Computed values

At the r²SCAN+rVV10 level, CdZnSe2 in Pmn21 (at 300 K) shows a phonon frequency below which 50% of the heat is carried for a grain size of 100 nm of 48 cm^-1 and a phonon frequency below which 90% of the heat is carried for a grain size of 100 nm of 109 cm^-1. At the DFT (r2SCAN) level, Cu2GeS2Se2Zn in Pmn2_1 (T = 300 K) shows a phonon frequency below which 50% of the heat is carried for a grain size of 100 nm of 47 cm^-1 and a phonon frequency below which 90% of the heat is carried for a grain size of 100 nm of 94 cm^-1.